Simulation summary

crystal; symmetry; case; functional; remark; result
TiPt2CoSi4; Pm; +1.5% uniaxial strain along [010]; DFT (r2SCAN); -; D(E) averaged from about 0.2 eV below to about 0.2 eV above EF 0.279 states/eV per atom
HgSiN2; P3m1; -; DFT (r2SCAN); doubtful; D(E) averaged from about 0.2 eV below to about 0.2 eV above EF 0.060 states/eV per atom
PtNi2; I4/mmm; -; LAK; -; "D(E) averaged from about 0.2 eV below to about 0.2 eV above EF 0.965 states/eV per atom; mean magnitude of the group velocity on the Fermi surface 3.898 10⁵ m/s; spin polarization around the Fermi energy -68.10 %; maximum site-projected spin moment 0.881 μ_B"
TaNb3As2Sb2; Cm; -; WC; -; D(E) averaged from about 0.2 eV below to about 0.2 eV above EF 0.233 states/eV per atom
ZrMoC2; R-3m; -; SCAN; -; "D(E) averaged from about 0.2 eV below to about 0.2 eV above EF 0.300 states/eV per atom; mean magnitude of the group velocity on the Fermi surface 5.264 10⁵ m/s"
Ru2CoNi; Pmmm; -; DFT-PBE; -; "D(E) averaged from about 0.2 eV below to about 0.2 eV above EF 1.282 states/eV per atom; mean magnitude of the group velocity on the Fermi surface 3.371 10⁵ m/s; spin polarization around the Fermi energy -6.50 %; maximum site-projected spin moment 1.194 μ_B"
PtPdGe; I-4m2; -; r2SCAN+rVV10; -; "D(E) averaged from about 0.2 eV below to about 0.2 eV above EF 0.262 states/eV per atom; mean magnitude of the group velocity on the Fermi surface 10.34 10⁵ m/s"
Ag6InSi; P4/mmm; +1.5% biaxial strain in the (001) plane; DFT-PBE; -; "D(E) averaged from about 0.2 eV below to about 0.2 eV above EF 0.310 states/eV per atom; energy relative to the unstrained structure 1.260 meV/atom; average in-plane stress (tensile positive) 0.721 GPa"
SnGe3Te4; Pm; -; DFT (LDA); -; D(E) averaged from about 0.2 eV below to about 0.2 eV above EF 0.048 states/eV per atom
B2 TaRu; Pm-3m; -; r2SCAN+SOC; -; D(E) averaged from about 0.2 eV below to about 0.2 eV above EF 1.451 states/eV per atom
Au3Sn2Cu2Al2; P3m1; -; WC; -; D(E) averaged from about 0.2 eV below to about 0.2 eV above EF 0.319 states/eV per atom
NiSbS4; P2/m; -; DFT-PBEsol; -; D(E) averaged from about 0.2 eV below to about 0.2 eV above EF 0.489 states/eV per atom
TiN (titanium nitride); -; (110) in-plane biaxial strain of -1%; DFT-PBE; -; "D(E) averaged from about 0.2 eV below to about 0.2 eV above EF 0.418 states/eV per atom; mean magnitude of the group velocity on the Fermi surface 7.080 10⁵ m/s; energy relative to the unstrained structure 3.387 meV/atom; average in-plane stress (tensile positive) -5.911 GPa"
WMoN2; Pmm2; -; SCAN; -; "D(E) averaged from about 0.2 eV below to about 0.2 eV above EF 0.496 states/eV per atom; mean magnitude of the group velocity on the Fermi surface 5.814 10⁵ m/s"
SrAsFeCrO6; R3; -; DFT-PBE; -; "D(E) averaged from about 0.2 eV below to about 0.2 eV above EF 0.329 states/eV per atom; spin polarization around the Fermi energy -99.99 %; maximum site-projected spin moment 3.666 μ_B"
KScAu2Al2; Cm; -; DFT-PBE; -; D(E) averaged from about 0.2 eV below to about 0.2 eV above EF 0.611 states/eV per atom